First-principles data

[MGGAC] β1-AlCu3 in Fm-3m, no. 225, +1% equibiaxial strain in (111): N(E) within ~0.2 eV of EF = 0.259 states/eV per atom, average Fermi velocity = 12.15 10⁵ m/s
[OFR2] Al3W in P4/mmm, no. 123 (remark: doubtful): N(E) within ~0.2 eV of EF = 0.483 states/eV per atom, average Fermi velocity = 5.800 10⁵ m/s
[DFT (LDA)] TiTa2C2 in Immm: N(E) within ~0.2 eV of EF = 0.477 states/eV per atom
[r2SCAN+SOC] W3Ge5As in C2, on the lattice of Ta3Ge5As: N(E) within ~0.2 eV of EF = 0.404 states/eV per atom
[DFT-PBEsol] W3Zr2TaC3 in P3m1, no. 156: N(E) within ~0.2 eV of EF = 0.423 states/eV per atom
[r2SCAN+rVV10] layered perovskite VSr2O4, +2% equibiaxial strain in (001): N(E) within ~0.2 eV of EF = 0.396 states/eV per atom, spin polarisation near the Fermi level = 99.37 %, maximum local spin moment = 0.996 μ_B
[DFT-HSE06] InAuPd4 in C2/m, no. 12, under 3 GPa: N(E) within ~0.2 eV of EF = 0.289 states/eV per atom
[DFT-PBEsol] RuV3 in Immm, no. 71, keeping the Nb3Ru lattice: N(E) within ~0.2 eV of EF = 0.884 states/eV per atom, average Fermi velocity = 3.202 10⁵ m/s